DFT results

amorphous SiO2 with 4.1 OH/nm², reaction MoF6 → MoF5* + F* at a full inhibitor layer of butylphosphonic acid (bound by BuPO3H2 + OH* → PC4H10O3* + H2O; 3.4 per nm²), less one molecule per cell,, surface cell area 1.45 nm², p = 10 Pa | transition-state theory on r²SCAN+rVV10 (remark: not checked against measurements; an unconfirmed saddle; one patch of a glass that a learned potential made; the slab has a lower form; with estimated vibrations) | log₁₀ of the Arrhenius prefactor for the surface reaction starting from the adsorbed state, in s⁻¹, at 400 °C: 13.2 | decadic logarithm of the rate coefficient in s⁻¹ for reaction out of the adsorbed state at 400 °C: 2.3
clean tungsten (110) surface, reaction Mo(NtBu)2(NMe2)2 → Mo(NtBu)(NMe2)2* + NtBu* (Mo(NtBu)2(NMe2)2 = bis(tert-butylimido)bis(dimethylamido)molybdenum) at a full inhibitor layer of pyridine (bound by pyridine → C5H4N* + ½ H2; 4.7 per nm²), surface cell area 1.48 nm², p = 10 Pa | transition-state theory on r²SCAN+rVV10 (remark: not checked against measurements; a surface atom is drawn up, over an unknown barrier; from a constrained structure, not a true saddle; with estimated vibrations) | log₁₀ of the Arrhenius prefactor for the surface reaction starting from the adsorbed state, in s⁻¹, at 250 °C: 9.2 | decadic logarithm of the rate coefficient in s⁻¹ for reaction out of the adsorbed state at 250 °C: -51.2
clean ruthenium (0001) surface, reaction PhPO3H2 → C6H6O3P* + H* (by C-H scission; PhPO3H2 = phenylphosphonic acid), surface cell area 1.01 nm², p = 10 Pa | transition-state theory on r²SCAN+rVV10 (remark: this method missed its lab check on sticking probabilities; with estimated vibrations) | log₁₀ of the Arrhenius prefactor for the surface reaction starting from the adsorbed state, in s⁻¹, at 250 °C: 12.6 | decadic logarithm of the rate coefficient in s⁻¹ for reaction out of the adsorbed state at 250 °C: 6.1
NH2/NH-terminated amorphous Si3N4 (4.3 NH2/nm², 4.3 NH/nm²), reaction Mo(CO)6 → MoC6O6(NH2)* (in which the surface's Si-N bond parts, with what it took from the surface in brackets) at a full inhibitor layer of butylamine (bound by BuNH2 → C4H11N*; 1.7 per nm²), surface cell area 1.16 nm², p = 10 Pa | transition-state theory on r²SCAN+rVV10 (remark: not checked against measurements; its edge-sharing tetrahedra may be unusually reactive; one patch of a glass that a learned potential made; the slab has a lower form; with estimated vibrations) | log₁₀ of the Arrhenius prefactor for the surface reaction starting from the adsorbed state, in s⁻¹, at 250 °C: 10.1 | decadic logarithm of the rate coefficient in s⁻¹ for reaction out of the adsorbed state at 250 °C: 0.3
clean copper (111) surface, reaction [C4H9S]* + CoCp2 → C5H5* + [C4H9S]Co(C5H5) (CoCp2 = bis(cyclopentadienyl)cobalt) at a full inhibitor layer of butanethiol (bound by BuSH → C4H9S* + ½ H2; 6.1 per nm²), surface cell area 1.48 nm², p = 10 Pa | transition-state theory on r²SCAN+rVV10 (remark: not checked against measurements; an inhibitor lifts off the surface, over an unknown barrier; from a constrained structure, not a true saddle; with estimated vibrations) | log₁₀ of the Arrhenius prefactor for the surface reaction starting from the adsorbed state, in s⁻¹, at 250 °C: 11.2 | decadic logarithm of the rate coefficient in s⁻¹ for reaction out of the adsorbed state at 250 °C: -33.8
amorphous Al2O3 with 7.2 OH/nm², reaction SnCl4 → SnCl3* + Cl*, surface cell area 1.11 nm², p = 10 Pa | transition-state theory on r²SCAN+rVV10 (remark: this method missed its lab check on sticking probabilities; one patch of a glass that a learned potential made; other bonds change too; the slab has a lower form; with estimated vibrations) | log₁₀ of the Arrhenius prefactor for the surface reaction starting from the adsorbed state, in s⁻¹, at 250 °C: 11.5 | decadic logarithm of the rate coefficient in s⁻¹ for reaction out of the adsorbed state at 250 °C: 6.2
amorphous HfO2 with 6.7 OH/nm², reaction O-H* + Ru(tmm)(CO)3 → O-Ru(CO)3(tmm·H)* (Ru(tmm)(CO)3 = tricarbonyl(trimethylenemethane)ruthenium) at a full inhibitor layer of acetylacetone (enol) (bound by Hacac + OH* → C5H7O2* + H2O; 3.3 per nm²), surface cell area 1.19 nm², p = 10 Pa | transition-state theory on r²SCAN+rVV10 (remark: not checked against measurements; a higher saddle may lie on the way; a surface atom is drawn up, over an unknown barrier; an unconfirmed saddle; one patch of a glass that a learned potential made; with estimated vibrations) | log₁₀ of the Arrhenius prefactor for the surface reaction starting from the adsorbed state, in s⁻¹, at 250 °C: 11.9 | decadic logarithm of the rate coefficient in s⁻¹ for reaction out of the adsorbed state at 250 °C: -17.0
bare TiN(100) slab, reaction RuCp2 → C10H9Ru* + H* (by C-H scission, on the surface's metal atoms; RuCp2 = bis(cyclopentadienyl)ruthenium) at a full inhibitor layer of butanal (bound by butanal → C4H7O* + ½ H2; 5.6 per nm²), surface cell area 1.78 nm², p = 10 Pa | transition-state theory on r²SCAN+rVV10 (remark: not checked against measurements; from a constrained structure, not a true saddle; with estimated vibrations) | log₁₀ of the Arrhenius prefactor for the surface reaction starting from the adsorbed state, in s⁻¹, at 250 °C: 12.8 | decadic logarithm of the rate coefficient in s⁻¹ for reaction out of the adsorbed state at 250 °C: -40.9